| Compound | Symmetry | System | Method | Mean atomic volume [Å³/atom] |
|---|---|---|---|---|
| MoS$_{4}$W | P$\bar{6}$m2, #187 | -3% biaxial strain in the (0001) plane | PBE+D3(BJ) | 16.5 |
| Al5P3As2 | R3m | - | DFT-PBEsol | 21.4 |
| Hf$_{4}$Si$_{5}$W | R$\bar{3}$m, #166 | at 12 GPa | DFT-PBEsol | 16.6 |
| AlAs$_{8}$Ga$_{4}$In$_{3}$ | R3m, #160 | - | MACE-MPA-0 (machine-learned potential) | 26.0 |